Q: What does AM05 give for TiIr (Cmmm)?
A: The density of states within about 0.2 eV of the Fermi level is 0.777 states/eV per atom and the mean Fermi velocity is 3.694 10⁵ m/s.

Q: What does sX-LDA give for RhCu2Zn4 (I4/mmm) (on the lattice of RhPt2Zn4)?
A: The density of states within about 0.2 eV of the Fermi level is 0.248 states/eV per atom.

Task: estimate the r²SCAN+SOC result for Mg4RhAu (P4/mmm).
Answer: density of states within about 0.2 eV of the Fermi level 0.255 states/eV per atom

Q: What does r2SCAN meta-GGA give for BaSrF2 (R-3m) (+3% biaxial strain in the (0001) plane)?
A: The density of states within about 0.2 eV of the Fermi level is 0.225 states/eV per atom, the mean Fermi velocity is 2.774 10⁵ m/s, the energy relative to the unstrained cell is 10.62 meV/atom and the mean in-plane stress, positive in tension is 1.919 GPa.

Q: What does DFT (PBEsol) give for VTi2SiC4 (P3m1)?
A: The density of states within about 0.2 eV of the Fermi level is 0.351 states/eV per atom, the shear modulus (Hill average) is 55.55 GPa, the Young's modulus (Hill average) is 152.0 GPa, the elastic constant C11 is 307.2 GPa, the elastic constant C12 is 138.4 GPa and the elastic constant C13 is 130.9 GPa.

Task: estimate the rev-vdW-DF2 result for Nb2C (P-3m1).
Answer: density of states within about 0.2 eV of the Fermi level 0.459 states/eV per atom and mean Fermi velocity 2.960 10⁵ m/s

Q: What does r²SCAN+SOC give for NbIr (P4/mmm)?
A: The density of states within about 0.2 eV of the Fermi level is 0.784 states/eV per atom and the mean Fermi velocity is 6.144 10⁵ m/s.

Q: What does v2-sregTM give for ScSbSe (P4/nmm) (+3% uniaxial strain along [001])?
A: The density of states within about 0.2 eV of the Fermi level is 0.426 states/eV per atom.

Q: What does TPSS give for Pd2InAl (Fm-3m)?
A: The density of states within about 0.2 eV of the Fermi level is 0.315 states/eV per atom and the energy relative to the P4/mmm structure is 65.40 meV/atom.

Task: estimate the r²SCAN+SOC result for Hg2GeSiAs4 (I-42m).
Answer: density of states within about 0.2 eV of the Fermi level 0.148 states/eV per atom

Task: estimate the HSE06 hybrid DFT result for ScTiP2 (R-3m) (at 10 GPa).
Answer: density of states within about 0.2 eV of the Fermi level 0.386 states/eV per atom and mean Fermi velocity 5.837 10⁵ m/s

Task: estimate the LAK result for MgZr3N (Pm-3m).
Answer: density of states within about 0.2 eV of the Fermi level 0.464 states/eV per atom

Task: estimate the r²SCAN+D3(BJ) result for Sn2GeSi (Fmm2) (-1.5% biaxial strain in the (100) plane).
Answer: density of states within about 0.2 eV of the Fermi level 0.077 states/eV per atom

Q: What does DFT-LDA give for Zr3Te (Pm-3m) (on the lattice of Ti3Te)?
A: The density of states within about 0.2 eV of the Fermi level is 0.981 states/eV per atom.

Q: What does TM give for YZrLi2 (Fm-3m) (on the lattice of YZrZn2)?
A: The density of states within about 0.2 eV of the Fermi level is 1.270 states/eV per atom.

Q: What does WC give for CaAuCu4 (F-43m)?
A: The density of states within about 0.2 eV of the Fermi level is 0.482 states/eV per atom.

Q: What does r2SCAN meta-GGA give for YNi4Sn (Cmmm)?
A: The density of states within about 0.2 eV of the Fermi level is 0.744 states/eV per atom.

Task: estimate the MS2 result for ordered Ge0.25Sn0.625Si0.125 (Cmm2) (-3% biaxial strain in the (001) plane).
Answer: density of states within about 0.2 eV of the Fermi level 0.080 states/eV per atom

Q: What does DFT-LDA give for Au5Cu (P4/mmm)?
A: The density of states within about 0.2 eV of the Fermi level is 0.264 states/eV per atom.

Q: What does DFT-LDA give for γ-TiCu (P4/nmm) (+4.5% shear strain between [100] and [001])?
A: The density of states within about 0.2 eV of the Fermi level is 0.620 states/eV per atom and the mean Fermi velocity is 3.783 10⁵ m/s.

Task: estimate the WC result for D019 MoIr3 (+1.2% biaxial strain in the (11-20) plane).
Answer: density of states within about 0.2 eV of the Fermi level 0.618 states/eV per atom

Task: estimate the HSE06 hybrid DFT result for FeSi (Pm-3m) (+1% biaxial strain in the (110) plane) (remark: doubtful: the average over energy may be far from the value at the Fermi level itself, and can even change the other way).
Answer: density of states within about 0.2 eV of the Fermi level 0.047 states/eV per atom

Q: What does vdW-DF3-opt1 give for LaCaCu2Ga2 (P-3m1) (on the lattice of SrCaCu2Ga2)?
A: The density of states within about 0.2 eV of the Fermi level is 0.935 states/eV per atom.

Task: estimate the HSE06 hybrid DFT result for Cu7In (Fm-3m) (on the lattice of Pt7In).
Answer: density of states within about 0.2 eV of the Fermi level 0.174 states/eV per atom

Q: What does HISS give for Ta5V (P4/mmm) (+3% uniaxial strain along [110])?
A: The density of states within about 0.2 eV of the Fermi level is 1.019 states/eV per atom, the energy relative to the unstrained cell is 6.171 meV/atom and the uniaxial stress, positive in tension is 4.204 GPa.

Q: What does AM05 give for AgSb3O6 (P2/m) (on the lattice of AgBi3O6)?
A: The density of states within about 0.2 eV of the Fermi level is 0.279 states/eV per atom.

Task: estimate the HSE06 hybrid DFT result for ordered Al0.75In0.25Se (Pm-3m) (+0.8% uniaxial strain along [110]) (remark: doubtful).
Answer: density of states within about 0.2 eV of the Fermi level 0.350 states/eV per atom

Task: estimate the PBEsol+SOC result for WPt2 (Immm) (+2% biaxial strain in the (001) plane).
Answer: density of states within about 0.2 eV of the Fermi level 0.577 states/eV per atom and mean Fermi velocity 5.102 10⁵ m/s

Q: What does DFT (PBEsol) give for AgSb3 (P4/mmm)?
A: The density of states within about 0.2 eV of the Fermi level is 0.470 states/eV per atom, the mean Fermi velocity is 9.443 10⁵ m/s, the Drude plasma energy (mean over directions) is 8.061 eV, the Drude plasma energy (in the basal plane) is 8.928 eV, the Drude plasma energy (along c) is 5.959 eV and the resistivity times mean free path, ρλ (mean over directions) is 8.967 10⁻¹⁶ Ω m².

Task: estimate the r2SCAN meta-GGA result for Ga4AsBi3 (I-42m).
Answer: density of states within about 0.2 eV of the Fermi level 0.026 states/eV per atom

Q: What does r2SCAN meta-GGA give for CoGeSi (F-43m)?
A: The density of states within about 0.2 eV of the Fermi level is 0.376 states/eV per atom, the mean Fermi velocity is 7.233 10⁵ m/s, the Drude plasma energy (mean over directions) is 6.306 eV and the resistivity times mean free path, ρλ (mean over directions) is 9.362 10⁻¹⁶ Ω m².

Q: What does HISS give for MgIn3 (I4/mmm)?
A: The density of states within about 0.2 eV of the Fermi level is 0.349 states/eV per atom and the mean Fermi velocity is 13.71 10⁵ m/s.